Simulation summary

At the PBEsol level, neutral $\mathrm{Al_{Fe}}$ in FeCoNiAl (space group F$\bar{4}$3m) (32-atom simulation cell, with respect to the elemental phases) shows a formation energy of -1.20 eV.

At the LDA level, Cu$_{2}$RhI$_{6}$ (space group R$\bar{3}$) (remark: doubtful: it includes the strain energy of another functional's geometry) shows a formation energy of -0.49 eV/atom.

According to AM05, ordered AlAs$_{0.8}$Sb$_{0.2}$ (space group C2/m) has a density of states within about 0.4 eV of the Fermi level of 0.333 states/eV per atom.

According to optB88-vdW, the (010) face of copper molybdate-III (space group P$\bar{1}$) (4.8 Å thin film) (remark: not the ground state; doubtful) has a work function of 6.83 eV.

According to r²SCAN, Mg2GeSi2O8 (space group C2/m) has a volume of 10.4 Å³/atom.

At the HISS level, the (001) surface of ScFe4As2 (space group P42/mnm) (9.3 Å film) shows a computed band gap of 0.00 eV.

At the r²SCAN level, the (10-10) surface of LaRh2NiGa4 (space group R-3m) (3.6 Å film) shows a work function of 3.91 eV.

According to MS-B86bl, $\mathrm{Au_{Pd}}$ (site 2 of 2) in HfFePd$_{6}$ (space group P6$_{3}$/mmc) (sublattice concentration 1/24) (remark: doubtful: it includes the strain energy of another functional's geometry) has a substitution energy of 0.15 eV.

According to TASK, the (110) surface of KLiZnTe2 (space group C2/m) (8.3 Å film) has an electron affinity of 1.30 eV.

According to SOGGA, the (100) surface of CaZn3Al (space group I4mm) (4.2 Å film) has a density of states within about 0.2 eV of the Fermi level of 0.563 states/eV per atom.

According to MACE-MPA-0 (machine-learned potential), Ta$_{3}$Nb$_{2}$Pt (space group Cmmm) has a bulk modulus of 226 GPa.

At the OFR2 level, W$_{3}$Rh$_{5}$ (space group Amm2) shows a density of states within about 0.4 eV of the Fermi level of 0.756 states/eV per atom.

According to HSE06, the (11-20) surface of Sc2SbTe (space group P63/mmc) (4.1 Å film) (remark: doubtful: it includes the strain energy of another functional's geometry) has a surface energy of 0.62 J/m2.

According to PBEsol, $\mathrm{Na_{Au}}$ (next to 10 Au and 2 Sn) in Au$_{5}$Sn (space group R32) (sublattice concentration 1/20) has a substitution energy of -0.54 eV.

According to rev-vdW-DF2, a neutral Nb vacancy in a sheet of Nb3Br8 (33-atom cell, Br-rich) (remark: doubtful: it includes the strain energy of another functional's geometry) has a formation energy of -2.60 eV.

At the vdW-DF level, the (001) face of Sc$_{4}$In$_{2}$O (space group I4/mmm) (7.5 Å thin film) (remark: doubtful: it includes the strain energy of another functional's geometry) shows a surface energy of 0.79 J/m2.